Calculated properties

Crystal  System  Theory  Remark  Mean tilt of the tails from the surface normal [degrees]
bare SnO2(110) in the rutile structure  ordered monolayer of C6H6O (R-OH → RO* + H*, R = phenyl, H* on a surface anion), 4.66 molecules per nm², 2 per cell  rev-vdW-DF2  this kind of calculation missed its lab check; sensitive to the slab's thickness; such tilts were far too large  19.5